Q: What does GW (G0W0 from PBEsol) give for HfSn2O6 (space group #139)?
A: The calculated smallest direct gap is 2.131 eV.

Task: estimate the MEAM (force field) result for Mn3CoNi4 (space group #65) (biaxially strained by +1.6% in the (001) plane, cell otherwise fixed) (remark: doubtful: it relaxed to a cell whose proportions differ from the given one's by over 8%).
Answer: energy relative to the unstrained cell 6.895 meV/atom and mean in-plane stress, positive in tension 5.756 GPa